Computed values

ωB97M-V/C-PCM//B3LYP-D4 predicts that the Si-Si bond of SiF-Si at a corner of an H-terminated ten-atom silicon cluster (a (111) surface model), oxidized by H2O2 in the presence of NH3 in water (nonconcerted oxidation, 3 additional explicit H₂O, 1 M preformed etchant complex) (remark: this method missed its lab check; the change with temperature is unreliable) has a lg(k/s⁻¹) per bond from Eyring theory at 80 °C and c(preassociated etchant) = 1 mol/L of 4.0.
r²SCAN-D4/SMD//B3LYP-D4 predicts that Si nitride Si-N scission by HF (Si(OH)3-NHSiH3 cluster, aqueous phase) (etchant at 1 mol/L, no additional explicit waters, associative path) (remark: this method missed its lab check; the change with temperature is unreliable; ωB97M-V's Si-N barriers are far below those from measured etch rates) has a log10 of the Eyring rate constant per bond (s⁻¹) at 80 °C and 1 M etchant of 5.3.